Computed values

## homogeneous gas-phase protolytic reaction between HfCl4 and N2H4 producing Hf(NH2NH)Cl3 and HCl
r2SCAN-D4//ωB97X-D3(BJ) results
remark: the same calculation in ωB97M-V missed its lab check on activation energies; the saddle lies below the separated products
enthalpy of activation at 298 K (singlet pathway, from separated reactants): 8.3 kJ mol⁻¹

## gaseous IrI2, name: iridium diiodide
binary-encounter-Bethe (BEB) theory on Hartree-Fock orbitals with an ωB97M-V threshold results
remark: not checked against measurements; Hartree-Fock's electronic state may differ from DFT's
maximum total ionisation cross section by electron impact: 15.0 Å²
energy of the electron-impact ionisation cross-section maximum: 58 eV

## unsupported (100) nanosheet comprising 5 cationic layers of orthorhombic Pca21-Hf0.5Zr0.5O2, adsorbate-free, polar along c, Hf and Zr ordered in alternate layers
HSE06 on r2SCAN+rVV10 geometries results
remark: not checked against measurements; the k-mesh can miss a band edge
ionization energy at the positive polar face: 8.19 eV
ionization energy (IE) at the face with negative polarization charge: 8.31 eV
electron affinity of the positive polar surface: 3.10 eV
depth of the conduction band minimum below the vacuum level of the negative polar face: 3.22 eV
computed energy band gap (counting any surface states): 5.09 eV

## gas-phase ion-pair formation e⁻ + In(NMe2)3 → In(NMe2)2⁺ + NMe2⁻ + e⁻
B2GP-PLYP-D3(BJ)//ωB97X-D3(BJ) results
remark: not checked against measurements; a ground state's spin is unsure
thermochemical threshold at 0 K: 8.20 eV

## NH2⁻ + TiCl fragmentation channel of gas-phase TiCl(NH2)⁻
ωB97M-V//ωB97X-D3(BJ) results
remark: not checked against measurements
D(0 K): 4.23 eV

## Al (space group Fm-3m), (111) cleavage with P replacing Al atoms at the fracture plane, 3.63 P atoms/nm² (1 per 4 primitive surface cells), charge-neutral supercell, cleaved between atomic layers 2.30 Å apart
PBEsol on rescaled r2SCAN geometries results
remark: not checked against measurements
Griffith work of fracture after relaxation (both fracture surfaces together): 1.611 J/m²

## dangling bond of Si3≡C• type near the Al2O3/4H-SiC(0001) interface, 1.0 Å into the 4H-SiC from interface 2, the C face, (000-1), of 4H-SiC against Al2O3, total charge 0, reaction: C-H → bare C + H in a nearby bond
r2SCAN + harmonic transition-state theory results
remark: one path at one site in one model; only H's modes are counted; no tunnelling; the same calculation in HSE06 missed its lab check
H/D KIE for the forward step at 125 °C: 3.6
H/D KIE for the forward step at 400 °C: 2.3

## clean (-111)-oriented slab of monoclinic ZrO2, ligand transfer O* + Hhfac → O-H* + hfac*, which hands hfac to a top Zr atom (originally bonded to 6 O), A = 1.33 nm² per surface cell
ωB97M-V//r2SCAN+rVV10 results
remark: not checked against measurements
ΔE_rxn (separated reactants → product): -2.64 eV
reaction energy (from the separated reactants to the product, in the surface's lowest form found): -3.20 eV

## C (space group Fd-3m), Li interstitial (Li_i)
DD-RSH-CAM results
remark: this charge state isn't settled
minimum Li–C interatomic distance in charge state -1: 1.61 Å

## gas-phase reaction BCl2(NEtMe) → BHCl2 + MeN=CHMe
transition-state theory on CCSD(T)//PBE0-D3(BJ) results
remark: not checked against measurements
log10(k∞/s⁻¹) at 200 °C: -14.8
log10(k∞/s⁻¹) at 300 °C: -9.9
log10(k∞/s⁻¹) at 400 °C: -6.5

## the gas-phase dissociation GaCl2(OH)⁻ → GaCl(OH)⁻ + Cl
ωB97M-V//ωB97X-D3(BJ) results
remark: not checked against measurements
D(0 K): 2.97 eV

## Si(100)-(2×1), with one OH and one H on each dimer, and every OH on the same side of the row, Al atom (in AlCl; bonded to Cl, and to 2 O of the surface) of the adsorbed product of the step O-H* + O-AlCl2* → (O)2AlCl* + HCl (earlier: AlCl3 monomer binds at O-H and loses Cl as HCl), coverage 0.85 per nm²
HSE06 ΔSCF on r2SCAN+rVV10 geometries results
remark: not checked against measurements; the product may have lower forms
Al 2p3/2 CLS relative to Al coordinated to 3 Cl in an isolated AlCl3 molecule: -2.74 eV

## NF3 on Si0.5Ge0.5(100)-(2×1):H, one H on every dimer atom, molecular adsorbate, areal density 0.82 nm⁻²
r2SCAN+rVV10 results
remark: not checked against measurements; one random arrangement of the alloy; at best metastable, as a reacted form is lower in r2SCAN+rVV10
adsorption energy (negative if bound): -0.18 eV

## gaseous TaCl2, name: tantalum dichloride
ωB97X-D3(BJ) results
remark: a ground state's spin is unsure
net atomic charge of tantalum in the Hirshfeld scheme: 0.37 e
Hirshfeld partial charge on each chlorine atom: -0.18 e
spin population (Hirshfeld) of the tantalum atom: 2.94
Hirshfeld spin population per Cl atom: 0.03

## NbAs (space group I4_1md), isolated [100] wire in vacuum, 0.44 nm in diameter,, NbAs2 per period, 3 atoms in total
RPBE on rescaled r2SCAN geometries results
remark: this method missed its lab check on elements' work functions
WF: 4.19 eV

## Mo(NH3)F5(ad) → Mo(NH2)F5(ad) + H(ad) on β-Mo2N(001) (Mo/N-terminated)
optB88-vdW//rev-vdW-DF2 results
remark: this method puts whole depositions too far uphill
reaction energy with each species adsorbed separately: 0.01 eV